Ir₂Ni (No. 139) by r²SCAN => electronic DOS at the Fermi energy 1.00 per eV per atom